Computed values

- Bi2Mo3O12(001) surface in P2_1/c, O termination above Bi (out of BiO), O (out of BiO), O, MoO2 and O, from the bulk band edges: r²SCAN ionization energy 7.11 eV